{"compound": "zinc-blende GaAs", "space_group": "F-43m", "system": "O on As's site next to a vacancy of Ga, charge -1, spin 1/2, about Cs symmetry, nucleus: As with 4 Ga at 2.45 to 2.47 Å, 4.16 Å from the atom with the most spin, mean of 2 alike, the higher in isotropic coupling's size of 2 such", "method": "PBEsol on HSE06 geometries", "remark": "rough, as it's sensitive to the k-mesh", "eQV_zz/h at the ⁷⁵As nucleus [MHz]": -6.26}
{"compound": "low quartz (silica)", "system": "(As(Si) + F(i)) complex, charge -1, spin 1/2, about C1 symmetry, nucleus: As with 4 O at 1.77 to 1.86 Å and 1 F at 1.84 Å, part of the defect and with the most spin", "method": "HSE", "remark": "this charge is never the stable one", "eQV_zz/h at the ⁷⁵As nucleus [MHz]": -74.4, "asymmetry parameter of the electric-field-gradient (EFG) tensor": 0.70, "site spin magnetisation (Voronoi-cell integration) [electrons]": 0.429, "local s-channel spin population (PAW-sphere projection) [electrons]": 0.196, "spin-up minus spin-down p occupation in the atom's PAW sphere [electrons]": 0.094, "d-projected spin magnetization within the atom's PAW sphere [electrons]": 0.019}
{"compound": "zincite (zinc oxide)", "system": "As(Zn), charge +2, spin 1/2, about C3v symmetry, nucleus: As with 4 O at 1.79 to 1.86 Å, part of the defect and with the most spin", "method": "HSE", "remark": "this charge is never the stable one", "eQV_zz/h at the ⁷⁵As nucleus [MHz]": -20.5, "asymmetry parameter of the electric-field-gradient (EFG) tensor": 0.00, "site spin magnetisation (Voronoi-cell integration) [electrons]": 0.218, "local s-channel spin population (PAW-sphere projection) [electrons]": 0.191, "spin-up minus spin-down p occupation in the atom's PAW sphere [electrons]": -0.016}
{"compound": "diamond cubic Si", "space_group": "Fd-3m", "system": "As on Si's site next to Zn on Si's site, charge 0, spin 1/2, about Cs symmetry, nucleus: As with 3 Si at 2.39 Å and 1 Zn at 2.45 Å, part of the defect, 3.93 Å from the atom with the most spin", "method": "DD-PBE0 on HSE06 geometries", "eQV_zz/h at the ⁷⁵As nucleus [MHz]": -101, "site spin magnetisation (Voronoi-cell integration) [electrons]": 0.005}
{"compound": "wurtzite AlN", "space_group": "P63mc", "system": "As on Al's site, charge -1, spin 1/2, about Cs symmetry, nucleus: As with 2 N at 1.95 Å, part of the defect and with the most spin", "method": "PBEsol on HSE06 geometries", "remark": "this charge is never the stable one", "eQV_zz/h at the ⁷⁵As nucleus [MHz]": -162, "site spin magnetisation (Voronoi-cell integration) [electrons]": 0.430}